| Formula | Space group | Method | Remark | Formation energy from the elements [eV atom⁻¹] |
|---|---|---|---|---|
| Ga2 Ir2 Mg1 Y1 | P-3m1 | PET-OMat-S (machine-learned potential) | - | -0.66 |
| Ag1 Cu1 Ta2 | P4mm | PBEsol | - | 0.22 |
| Rb2PdSe2 | Immm | LDA | - | -0.98 |
| As1 Bi1 P2 Sc4 | P2/m | HSE06 | - | -1.42 |
| Al5 Ni1 | P4/mmm | OFR2 | - | -0.21 |
| Ti1 V2 | I4/mmm | PET-MAD-S 1.6 (machine-learned potential) | - | 0.05 |
| Al1 C1 N1 Nb3 | P-3m1 | WC | doubtful: it includes the strain energy of another functional's geometry | -0.78 |
| PtNi2Ga | I-4m2 | HSE06 | doubtful | -0.52 |